Calculated properties

Within DFT-r2SCAN, ScNb2Tc2 [I4/mmm] is found to have a shear modulus of 88 GPa and a Young's modulus of 225 GPa.

Zn3Ag3Sc4 [P4/mmm, no. 123] was studied in DFT-r2SCAN, where its shear modulus equals 40 GPa and its Young's modulus equals 104 GPa.

Mg3AgTlTe5 [P1, no. 1] was studied in r²SCAN+rVV10, where its shear modulus equals 12 GPa and its Young's modulus equals 33 GPa.

Ta2MgB6 [P6/mmm, no. 191] was studied in DFT-r2SCAN, where its shear modulus equals 190 GPa and its Young's modulus equals 448 GPa.

Within DFT-r2SCAN, CsCl-type CoHf is found to have a shear modulus of 85 GPa and a Young's modulus of 216 GPa.

CuNa2As [Cmcm, no. 63] was studied in r²SCAN+rVV10, where its shear modulus equals 22 GPa and its Young's modulus equals 55 GPa.

Within DFT-r2SCAN, L12 GaFe3 is found to have a shear modulus of 60 GPa and a Young's modulus of 161 GPa.

Al24OsRe23Si24 [Amm2, no. 38] was studied in DFT-r2SCAN, where its shear modulus equals 174 GPa and its Young's modulus equals 415 GPa.